Calculated properties

compound	space group	theory	remark	highest zone-center phonon frequency [cm-1]
CdZn6S7	R3m	HSE06 hybrid DFT	without LO-TO splitting	346